* amorphous InGaZnO4 with 6.9 OH per nm², band of the Al-O stretch of OH bonded to Al and In (mixed with the Al-O stretch of OH bonded to Al and Zn; one mode per cell) at the reacting site after the step O-AlCl2* + H2O → O-AlCl(OH)* + HCl (earlier: AlCl3 monomer binds at O-H and loses Cl as HCl), 1.2 nm² cell: PBEsol (remark: not checked against measurements; one small patch, and a learned potential made the glass; the product may have lower forms; rough, from few k-points) integrated IR absorption intensity per cell, summed over both in-plane polarisations 210 km/mol